At the ωB97M-V//r2SCAN+rVV10 level, bis(ethylcyclopentadienyl)ruthenium adsorbed on a full inhibitor layer of (dimethylamino)trimethylsilane (bound by SiMe3(NMe2) + H* → SiC3H9* + C2H7N; 2.5 per nm²) on α-cristobalite SiO2(101) with 4.9 single silanols per nm² (1.63 nm² cell) (remark: not checked against measurements) shows an energy of molecular adsorption, with negative values meaning bound of -0.72 eV.
According to r2SCAN+rVV10, HfCl4 adsorbed on a full inhibitor layer of ethanethiol (bound by EtSH → C2H5S* + ½ H2; 6.1 per nm²) on bare W(110) surface (1.48 nm² cell) (remark: not checked against measurements) has an energy of molecular adsorption, with negative values meaning bound of -0.30 eV.
According to rev-vdW-DF2//r2SCAN+rVV10, MoO2Cl2 adsorbed on a full inhibitor layer of aniline (bound by aniline → C6H6N* + ½ H2; 1.9 per nm²) on bare Ru(0001) surface (1.57 nm² cell) (remark: not checked against measurements) has an energy of molecular adsorption, with negative values meaning bound of -2.72 eV.
According to r2SCAN+rVV10, bis(ethylbenzene)molybdenum adsorbed on amorphous Si3N4 with 4.3 NH2 and 4.3 NH per nm² (1.16 nm² cell) (remark: not checked against measurements; a structure isn't fully relaxed; crowded by its periodic images; one patch of a glass that a learned potential made; the slab has a lower form) has an energy of molecular adsorption, with negative values meaning bound of -1.02 eV.